DFT results

Formula; Space group; System; Functional; Result
Na4Ca2LaN2; P-3m1, #164; -; vdW-DF-cx; formation enthalpy -0.61 eV per atom
DyPaNi2B8 (121); Pmc21, #26; spin polarisation off; r²SCAN; surface energy 1.98 J/m^2
α-AgGaO2; R-3m, #166; -; r2SCAN+rVV10; formation enthalpy -1.46 eV per atom
TaB2; R-3m, #166; -; r²SCAN; "r2SCAN logarithmically averaged phonon energy ħω_log 32.6 meV; electron–phonon coupling constant times mean square phonon energy in r2SCAN 847 meV²"